AuIn2 (Fm-3m) | PBEsol+SOC | density of states N(E) averaged over approximately E_F ± 0.2 eV: 0.344 states/eV per atom | avg. Fermi velocity v_F: 10.93 10⁵ m/s
WMoAgAl₉ (P312) | DFT-r2SCAN | density of states N(E) averaged over approximately E_F ± 0.4 eV: 0.422 states/eV per atom
platinum(II) sulfide (P4₂/m), (001) plane strained biaxially by +1.5%, remaining dimensions unchanged | DFT-r2SCAN | energy relative to the unstrained structure: 8.210 meV per atom | average in-plane normal stress (+ tensile, − compressive): 4.907 GPa
BaZnAsH (P4/nmm) | DFT-HSE06 | calculated minimum direct energy gap: 0.959 eV | directionally averaged hole effective mass (harmonic mean): 0.678 m_0 | shear modulus (VRH average): 28.43 GPa | E_VRH: 70.25 GPa | C11: 101.6 GPa | C12: 18.04 GPa
LiHg₂AlSe₄ (I4̄), under biaxial strain of +1% in the (110) plane | DFT-HSE06 | calculated minimum direct energy gap: 1.752 eV
ordered Cd₀.₅Zn₀.₅Se (Pmc2₁) | DFT-r2SCAN (remark: without LO-TO splitting) | top zone-centre optical mode: 214 cm⁻¹
Mg2Pb2SSe3 (P3m1) | PET-OMAD-S (machine-learned potential) (remark: without LO-TO splitting) | top zone-centre optical mode: 326 cm⁻¹
CdZn3Se2Te2 (Pm), -1.2% biaxial strain in the (010) plane | DFT-PBEsol | energy relative to the unstrained structure: 2.319 meV per atom | average in-plane normal stress (+ tensile, − compressive): -1.171 GPa
In₃B₂As₅ (Imm2) | DFT-HSE06 | atomic volume: 21.5 Å^3/atom
MnCo₃Ga₄ (P4/mmm), uniaxially strained by +2% along [001] | HISS | magnetic moment per atom: 0.96 μB per atom
CaZrP₂O₈ (C2/m), at the lattice parameters of SrZrP₂O₈ | r2SCAN+D3(BJ) | wavenumber of the lowest-lying optical phonon at the Brillouin zone centre (negative if imaginary): 38.33 cm⁻¹ | ε_∞ (isotropic average): 2.922 | n_avg (long-wavelength limit, mean over directions): 1.709
ZrMoSi₂ (P2₁/m) | MS-PBEl | density of states N(E) averaged over approximately E_F ± 0.2 eV: 0.382 states/eV per atom
ordered SnS₁.₇₅Se₀.₂₅ (Cm) | rev-vdW-DF2 (remark: doubtful: it includes the strain energy of another functional's geometry) | enthalpy of formation: -0.41 eV/atom
MgBe₂Sb₂ (P3̄m1) | PET-OMat-S (machine-learned potential) (remark: doubtful: the cell is unstable against strain in DFT) | C11: 97.61 GPa | C12: 39.85 GPa | C13: 34.64 GPa | C33: 93.10 GPa | C44: -25.71 GPa
ordered ZnS₀.₄Se₀.₂Te₀.₄ (R3m), [11̄00] axis strained by +1.5%, remaining dimensions unchanged | Stillinger-Weber (force field) | wavenumber of the lowest-lying optical phonon at the Brillouin zone centre (negative if imaginary): 41.26 cm⁻¹
WTaMoRu (P4mm) | DFT-PBEsol | bulk modulus K: 284 GPa
SrGaTaS₅ (C2/c) | DFT-r2SCAN | enthalpy of formation: -1.33 eV/atom
Nb₄AlSiN₂ (P6̄m2) | DFT-PBEsol | enthalpy of formation: -0.82 eV/atom
ordered Cs₀.₅Rb₀.₅CuBr₀.₅Cl₁.₅ (Cm) | DFT-PBEsol | wavenumber of the lowest-lying optical phonon at the Brillouin zone centre (negative if imaginary): 28.58 cm⁻¹ | ε_∞ (isotropic average): 3.680 | n_avg (long-wavelength limit, mean over directions): 1.919
ZrPbPtS₆ (P3m1), at the lattice parameters of ZrSnPtS₆ | rVV10 | wavenumber of the lowest-lying optical phonon at the Brillouin zone centre (negative if imaginary): 21.60 cm⁻¹
CaMgZn₂Al (I4̄m2), under biaxial strain of -0.75% in the (001) plane | SOGGA | density of states N(E) averaged over approximately E_F ± 0.2 eV: 0.495 states/eV per atom | energy relative to the unstrained structure: 0.902 meV per atom | average in-plane normal stress (+ tensile, − compressive): -0.604 GPa
ordered AlP₀.₇₅As₀.₂₅ (P4̄m2) | OFR2 | enthalpy of formation: -0.63 eV/atom
Cu3Au-type VPt₃ | HISS (remark: without LO-TO splitting) | top zone-centre optical mode: 214 cm⁻¹
ScV3Ru4 (P4/mmm) | PBEsol+SOC | calculated energy gap: 0.00 eV